Calculated properties

rev-vdW-DF2//r2SCAN+rVV10 gives the reaction O-Fe(C5H5)* + H2S → O-Fe(SH)* + CpH (co-reactant's ligand exchange; following O-H* + FeCp2 → O-Fe(C5H5)* + CpH; the grafted Fe is bonded to one O and one OH of the surface) on OH-terminated α-cristobalite SiO₂(101), 4.9 single SiOH/nm² (1.63 nm² slab cell) (remark: not checked against measurements) an adsorption energy before reaction (negative if bound) of -0.49 eV, a reaction energy (from the separated reactants to the separated products) of 0.15 eV, a reaction energy (from the separated reactants to the separated products, at the best site found) of 0.03 eV, a reaction energy (from the separated reactants to the adsorbed products, before desorption) of -0.89 eV and a desorption energy of the gaseous product of 1.04 eV.
PBEsol on rescaled r2SCAN geometries predicts that the Cu–Cu solute pair (both atoms on Ru lattice sites) in Ru [P6₃/mmc] (supercell of 96 sites, pair distance 3.78 Å, ideal sites 3.79 Å apart, 4 shared host neighbours) (remark: the same calculation in r2SCAN missed its lab check on indium's pairs in Cu and Ag) has a binding energy (positive if they attract) of 0.014 eV.
HSE predicts that a Be-for-Al substitution next to a S-for-N substitution in AlN (charge +1, spin 1/2, about Cs symmetry, nucleus: N with 4 Al at 1.89 Å, 2.89 Å from the atom with the most spin) has a net p spin on the atom (in its PAW sphere) of 0.028 electrons.
r2SCAN ΔSCF on r2SCAN+rVV10 geometries gives an N atom (in C4H10N; bonded to 2 C, and to Hf of the surface) of the adsorbed product of the step SiH2(NEt2)2 → SiH2(NEt2)* + NEt2* on clean (1̄11)-oriented monoclinic HfO₂ surface (adsorbed at a surface density of 0.76 × 10¹⁴ per cm²) (remark: its lab check passed, but had no case like this; the product may have lower forms) a core-level N 1s binding energy (from the vacuum level of the adsorbate-free surface, calibrated to one measured line) of 401.91 eV.
RPBE//r2SCAN+rVV10 gives the ligand transfer F* + Ga(CH3)3 → CH3* + GaF(CH3)2, which hands CH3 to a top Li atom (originally bonded to 5 F) on LiF(100) (lateral cell area of 1.18 nm²) (remark: r2SCAN+rVV10 missed its lab check on barriers; a higher saddle may lie on the way; no saddle was found; the ligand ends on another atom) an overall barrier (largest rise from any state to a later one, desorption included) of 2.26 eV.
r²SCAN predicts that the recoil ejection of O from the surface of fluorinated MgO(111), with 13.1 bridging F per nm² (O recoil perpendicular to and away from the surface, site 2.18 Å below the outermost atom, 6 O–Mg surface bonds, cell area 0.91 nm², 0 K) (remark: not checked against measurements) has a frozen-atom removal energy (to take neutral O far away with every atom frozen) of 10.26 eV.
r²SCAN gives the Cu(111)/Si-terminated 3C-SiC(111) coincidence interface containing Mo (solute in place of Cu, 1.0 Å away from the interface plane, areal density one solute per 0.72 nm², 13:9 cell matching, rotation angle 13.9°, SiC in-plane strains of -1.4% and -1.4%) (remark: not checked against measurements; an idealized interface, with no sites tried inside the SiC) a segregation energy from a substitutional site in bulk Cu (negative if bound) of -1.28 eV.
r²SCAN gives a germanium vacancy close to the interface between SiO₂ and Si₀.₅Ge₀.₅(001) strained to the Si lattice constant (2.0 Å deep on the Si₀.₅Ge₀.₅ side of interface 2, site with 1 Ge and 3 Si bonds, EF = E_VBM(Si₀.₅Ge₀.₅), μ from Ge) (remark: one site in one model; the defect moves or rebonds away from this site; its rebonding leaves an atom further out short of a bond; not converged with the cell's size; not checked against measurements) a formation energy (charge -3) of 3.90 eV.
HSE06 on r2SCAN geometries predicts that the 36 In atoms in amorphous In-Ga-Zn oxide (In:Ga:Zn = 2:1:1) (defect-free, quenched sample 8) (remark: such values missed their lab check, which had only other elements; a learned potential made the glass) has a mean size of the quadrupole coupling C_Q of ¹¹⁵In (over all) of 193 MHz, a mean size of the quadrupole coupling C_Q of ¹¹⁵In (over the 8 bonded to 5 O) of 196 MHz and a mean size of the quadrupole coupling C_Q of ¹¹⁵In (over the 25 bonded to 6 O) of 189 MHz.
a mean-field microkinetic model on optB88-vdW//rev-vdW-DF2 (worse than guessing on published processes) predicts that the Ir(C₂H₄)₂(acac)/purge/NH₃/purge cycle for thermal ALD of Ir on Ir(211) (doses: 10 Pa for 2 s then 100 Pa for 10 s, with 5 s purges, acac: acetylacetonate) (remark: this model missed its lab check; every site acts as a step edge in the model; the model has no sink for the precursor's carbon, so any that stays limits growth; self-limited growth, with solid C favoured) has a net Ir growth per cycle (200 °C) of 0.15 atoms/nm².
rev-vdW-DF2//r2SCAN+rVV10 predicts that the ligand transfer O* + SOCl2 → O-SOCl* + Cl*, which hands Cl to a top Sc atom (originally bonded to 5 O) on clean Sc₂O₃(111) surface of the bixbyite phase (lateral cell area of 1.67 nm²) (remark: not checked against measurements; the ligand ends on another atom) has a reaction energy (from the separated reactants to the product) of -2.77 eV and a reaction energy (from the separated reactants to the product, at the best site found) of -2.97 eV.
r²SCAN gives an O atom (bonded to 1 In and 2 Ga; 2.30 Å from the defect) at interstitial H (charge -1; as a hydroxyl; nearest metals Ga at 2.4 Å, In at 2.5 Å, In at 2.6 Å, Ga at 2.9 Å and In at 3.1 Å) in amorphous In-Ga-Zn oxide (In:Ga:Zn = 3:1:1) (remark: such values missed their lab check; a learned potential made the glass; it may ionize in a larger cell; metals trap two of the electrons, and in HSE06 such forms are almost never as stable as charge +1; includes a lasting rearrangement of the glass) a quadrupole coupling C_Q of ¹⁷O of 6.24 MHz and a field-gradient asymmetry η of 0.52.
G0W0 from r2SCAN + r2SCAN relaxation energies predicts that a Re-for-Al substitution in Al₇BN₈ [Cm] (atomically ordered alloy, substitution at the 4b Wyckoff site, 4 neighbouring N atoms, average site–N distance 1.90 Å) (remark: spin-orbit coupling matters here, and is left out; less sure for a partly filled d or f shell; an unsure finite-size correction; the host's gap may be too narrow; not converged with the cell's size; not checked against measurements) has a transition level above valence band (+4/+3) of 0.81 eV.
PBEsol at r2SCAN's lattice gives a Sc-for-Si substitution next to the O interstitial in 4H-SiC (4H polytype, charge +1, C1 but nearly Cs symmetry, local vibrational mode: the highest of 2, mainly a stretch of C-O) (remark: the ground state's spin is unsure) a harmonic wavenumber of 1182 cm-1.
HSE predicts that a C-for-O substitution next to a Hf-for-Zr substitution in monoclinic ZrO₂ (charge +3, spin 1/2, on the O site with 3 Zr at a mean 2.09 Å, about C1 symmetry, nucleus: O with 1 C at 1.38 Å and 2 Zr at 2.21 to 2.22 Å, 1.38 Å from the atom with the most spin) has an isotropic ¹⁷O hyperfine coupling a of -11.5 MHz, an axial ¹⁷O hyperfine coupling b (A∥ = a + 2b) of -18.6 MHz, a quadrupole coupling eQVzz/h of ¹⁷O of -7.25 MHz, a field-gradient asymmetry η of 0.60, a net spin on the atom (in its Voronoi cell) of 0.106 electrons and a net s spin on the atom (in its PAW sphere) of 0.002 electrons.
HSE06 on r2SCAN geometries predicts that a Ga atom (bonded to 5 O; to 4 O without the defect; 3.73 Å from the defect) at an O vacancy holding one H (charge -1; as H on metal; the missing O was bonded to 3 Ga; nearest metals Ga at 1.6 Å, Ga at 1.9 Å, Ga at 2.1 Å, Ga at 3.2 Å and Ga at 3.4 Å) in glassy Ga₂O₃ (remark: such values missed their lab check; a learned potential made the glass; metals trap two of the electrons) has a quadrupole coupling C_Q of ⁷¹Ga of -33.9 MHz.
transition-state theory with Eckart tunneling on PBE0-D3(BJ)//ωB97X-D3(BJ) gives the gas-phase abstraction Sc(Me-amd)3 + H → Sc(CH3NC(CH3)NCH2)(Me-amd)2 + H2 (Me-amd: N,N'-dimethylacetamidinate) (remark: not checked against measurements) a log10 of the rate constant in cm³ molecule⁻¹ s⁻¹ (100 °C, high-pressure limit) of -9.9, a log10 of the rate constant in cm³ molecule⁻¹ s⁻¹ (200 °C, high-pressure limit) of -10.0, a log10 of the rate constant in cm³ molecule⁻¹ s⁻¹ (300 °C, high-pressure limit) of -10.0 and a log10 of the rate constant in cm³ molecule⁻¹ s⁻¹ (400 °C, high-pressure limit) of -10.0.
HSE06 on r2SCAN+rVV10 geometries predicts that a free-standing 4-cation-layer film of hexagonal P-3m1 La₂O₃ with (101̄0) faces (indices based on a 3.9 × 3.9 × 6.1 Å unit cell, 2×1 supercell, coverage of 2 H₂O per 48 Å² on each side) (remark: not checked against measurements; the bare film is only metastable; sensitive to the arrangement of H) has a change in ionisation energy from the bare film (from the bulk band edge, mean of both faces) of -0.10 eV.
r2SCAN+rVV10 on rev-vdW-DF2 geometries gives an ordered monolayer of the carboxylic acid C5H10O2 (R-COOH → RCOO* + H*, R = butyl, H* on a surface anion) on bare rutile SnO₂(110) (3.11 × 10¹⁴ molecules/cm², 2 per cell) (remark: this kind of calculation missed its lab check; sensitive to the slab's thickness; such changes were mostly too negative) a change in work function on coating (the step in the vacuum level, with no band bending) of -1.82 eV.
r2SCAN-D4//ωB97X-D3(BJ) predicts that the gas-phase ligand exchange via proton transfer RuCl₄ + (CH₃)₂NNH₂ → Ru(CH₃N(CH₃)NH)Cl₃ + HCl (remark: the same calculation in ωB97M-V missed its lab check on activation energies; the saddle lies below the separated products; a ground state's spin is unsure) has an activation enthalpy at 298 K (from separated reactants, singlet path) of -70.1 kJ/mol.
r2SCAN with HSE06 band edges predicts that a Ba-for-Ga substitution in GaP (remark: such peaks were too low in GaN; this method missed its lab check on levels) has an emission peak if radiative (electron capture at charge 0) of 0.87 eV.
r2SCAN on HSE06 geometries gives a Co-for-Ge substitution in rutile GeO₂ [P4₂/mnm] (charge 0, spin 1/2, about D2h symmetry, nucleus: Co with 6 O at 1.87 Å, part of the defect and with the most spin) (remark: not checked against measurements) a quadrupole coupling eQVzz/h of ⁵⁹Co of -124 MHz.
r²SCAN gives a Ga atom (bonded to 5 O at 1.86 to 2.00 Å) in amorphous InGaZnO4 (cooled at 3 K/ps) (defect-free, quenched sample 6) (remark: such values missed their lab check; a learned potential made the glass) a quadrupole coupling C_Q of ⁷¹Ga of -6.7 MHz and a field-gradient asymmetry η of 0.44.
r2SCAN-D4//ωB97X-D3(BJ) gives the formation of Al(C₂H₄)(C₂H₅)₂ and CHF₃ from Al(C₂H₅)₃ and CF₃ via gas-phase abstraction (remark: the same calculation in ωB97M-V missed its lab check on activation energies) an activation enthalpy at 298 K (from separated reactants, doublet path) of -6.6 kJ/mol.
ωB97M-V//ωB97X-D3(BJ) gives gaseous As(iPr)2 (name: diisopropylarsenic) (remark: not checked against measurements) an adiabatic electron affinity of 0.93 eV.
HSE06-D3(BJ)//r2SCAN+rVV10 predicts that the etch step (*Ge)Ge(OH)3 + HCl(g) → *GeH + GeCl(OH)3(g) (HCl breaking the last Ge-Ge back bond) on hydrogen-terminated germanium (111) with one Ge-H bond per top-layer atom (periodic slab with a lateral area of 1.25 nm²) (remark: not checked against measurements) has an adsorption energy before reaction (negative if bound) of -0.44 eV, a reaction energy (from the separated reactants to the separated products) of 0.19 eV, a reaction energy (from the separated reactants to the adsorbed products, before desorption) of -0.19 eV and a desorption energy of the gaseous product of 0.37 eV.
ωB97X-D3(BJ) gives the reactant complex of the gas-phase reaction Hf(CH3O)(MeCp)2(CH3) + cyclo[OSiH2OSiH2OSiH2] → Hf(OSiH2OSiH2OSiH2OCH3)(MeCp)2(CH3) (singlet; second reactant: a molecular model of a siloxane ring of three Si; surface modeled: silica) an entropy at 298 K and 1 bar relative to the separated reactants of -220.9 J/(mol K) and a total Hirshfeld charge on the first reactant's atoms of 0.22 e.
CCSD(T)//ωB97X-D3(BJ) predicts that the protonolysis reaction Ti(NH₂)₂Br₂(g) + NH₃(g) → Ti(NH₂)₃Br(g) + HBr(g) (remark: the same calculation in ωB97M-V missed its lab check on transition metals' reaction enthalpies) has a reaction enthalpy at 298 K of 78.6 kJ/mol.
r2SCAN-D4//ωB97X-D3(BJ) predicts that the gas-phase protolysis Pt(CH3)2(CO)2 + N2H4 → Pt(NH2NH)(CH3)(CO)2 + CH4 (remark: the same calculation in ωB97M-V missed its lab check on transition metals' reaction enthalpies) has a reaction enthalpy at 298 K of -36.0 kJ/mol.
ωB97M-V/SMD//B3LYP-D4 gives the aqueous cleavage of the Si-O bond of Si(CH3)2-O in the ring Si(CH3)2O(SiH2O) (a cluster model of a low-k organosilicate) by acid hydrolysis with H3O⁺ (associative pathway, 3 additional explicit waters, etchant concentration 1 mol/L) (remark: this method missed its lab check; probably too high, as the hydronium must stay beside the bond) a gas-phase electronic part of the Gibbs energy barrier at 25 °C of -38.8 kJ/mol, a continuum solvation part of the Gibbs energy barrier at 25 °C of 26.2 kJ/mol, a zero-point part of the Gibbs energy barrier at 25 °C of 4.6 kJ/mol, a thermal enthalpy part of the Gibbs energy barrier at 25 °C of -2.9 kJ/mol and an entropic (-TΔS) part of the Gibbs energy barrier at 25 °C of 58.8 kJ/mol.
r²SCAN predicts that an O atom (bonded to 2 In and 1 Ga; 3.12 Å from the defect) at an O vacancy with one H 4.4 Å away (charge -1; as H on metal; the missing O was bonded to 3 In; the metals nearest to the vacant site are In at 1.5 Å, In at 2.2 Å, Ga at 2.5 Å, In at 2.7 Å and In at 3.5 Å) in amorphous InGaZnO_x (In/Ga/Zn molar ratio 3/1/2) (remark: such values missed their lab check; a learned potential made the glass; it may ionize in a larger cell; metals trap two of the electrons, and in HSE06 such forms are almost never as stable as charge +1; includes a lasting rearrangement of the glass) has a quadrupole coupling C_Q of ¹⁷O of 5.93 MHz and a field-gradient asymmetry η of 0.10.
ωB97M-V/SMD//B3LYP-D4 predicts that the fourth intermediate in the aqueous cleavage of the Si-N bond of Si(NH2)3-NHBH2 (a cluster model of SiBN) by water (helped by H3PO4) (3 further explicit waters, etchant at 1 mol/L, associative path; at this point: adduct) has a Si-N Wiberg bond order (bond to the leaving group) of 0.60, an intrinsic atomic orbital charge on the central Si of 1.73 e and an intrinsic atomic orbital charge on the leaving N of -0.91 e.